Calculated properties

r2SCAN+rVV10 predicts that the (10-12) surface of NdAl2Ge2 (P-3m1) has a surface energy of 0.92 J m-2.
r2SCAN meta-GGA gives the (110) face of Ga3BO6 (No. 62) a surface energy of 1.43 J m-2.
r2SCAN meta-GGA predicts that RhPd (No. 166) has an electrical resistivity due to phonon scattering at 300 K in the direction of highest conductivity (r²SCAN plus any spin-orbit coupling correction) of 10.99 uOhm cm.
r2SCAN meta-GGA gives the (001) face of Zr2Mo2C3 (No. 12) an electron work function of 4.00 eV.
r2SCAN+U gives Ruddlesden-Popper Sr3Cr2O7 a bulk modulus B_0 of 149 GPa.
r2SCAN+rVV10 predicts that TaNi2Rh (I4/mmm) has a ρ of 13.05 g/cm3, a decomposition energy (negative if stable) of 47 meV per atom, a cohesion energy of 6.36 eV atom⁻¹ and a density of states at the Fermi level of 0.50 per eV per atom.
r2SCAN meta-GGA predicts that the (100) surface of Er3B5O12 (Pmna) has a surface energy of 1.32 J m-2.
r2SCAN+U gives Ni2IO6 (No. 5) a V/N of 10.5 A^3/atom.